rhombohedral SnAsSe3 (space group R3m) by N12 (remark: doubtful: it includes the strain energy of another functional's geometry) => ΔH_f -0.18 eV atom⁻¹
trigonal intermetallic Ca3PtGa3Sn2 (space group P31m), In-on-Sn substitution, 1/6 substitution by r2SCAN+D3(BJ)-ATM (remark: doubtful: it includes the strain energy of another functional's geometry) => energy of substitution 0.56 eV
tetragonal intermetallic MgY2Pd3Al4 (space group P-4m2) by r2SCAN => DOS within ~0.4 eV of E_F 0.545 states/eV per atom
hexagonal intermetallic SrRh2 (space group P6_3/mmc) by r2SCAN => a-axis lattice constant 5.424 Å, lattice parameter c 8.921 Å
monoclinic intermetallic Pd5Ag2 (space group C2/c) by PBEsol+DMFT => long-time d-shell moment in the paramagnet (maximum over sites) 0.104 μ_B, largest unscreened (instantaneous) d-shell local moment 0.664 μ_B, quasiparticle mass renormalization 1.195
PdAg5Sn2 (space group P3m1) by HSE06 => DOS within ~0.4 eV of E_F 0.281 states/eV per atom
tetragonal intermetallic WPtAl (space group I-4m2), neutral missing W atom (next to 6 Al, 4 Pt and 2 W), 24-site supercell by r2SCAN+rVV10 => DOS within ~0.4 eV of E_F 0.514 states/eV per atom
Fe2RhAu (space group I4/mmm), (100) surface, 5.7 Å film by PBEsol+SOC => DOS within ~0.2 eV of E_F 0.858 states/eV per atom, highest spin moment of any atom 3.089 μ_B, maximum absolute m_orb over all atomic sites 0.073 μ_B
monoclinic intermetallic Fe4ZnGa (space group C2/m) by r2SCAN+SOC => computed E_g 0.00 eV
orthorhombic intermetallic CaAuInGa(110) surface (space group Cmc2_1), 8.3 Å slab by LDA (remark: doubtful) => DOS within ~0.2 eV of E_F 0.446 states/eV per atom
monoclinic ordered Ga0.75In0.25As0.875Sb0.125 (space group Cm) by r2SCANh => computed E_g 0.86 eV
CsHO (space group Pnma) by LDA => computed E_g 3.43 eV
D022 VPt3 (space group I4/mmm), (100) surface, 7.7 Å film by LDA => magnetic moment per atom 0.06 μB/atom
Sr2In3Bi2 (space group C2/m), (110) surface, 9.5 Å film by PBEsol => surface formation energy 0.44 J m-2
cubic TiC, Ce-on-Ti substitution, 1/16 substitution by HSE06 => DOS within ~0.4 eV of E_F 0.114 states/eV per atom
intermetallic Co2Ni, (001) film, ~10 Å slab cut parallel to {100} of the cubic parent structure, with Rh occupying the outermost Co sites by PBEsol => average nearest-neighbor distance 2.432 Å, height difference Δz between the highest and lowest atoms 8.895 Å, nearest-neighbor distance between a substituted site and the rest of the film 2.462 Å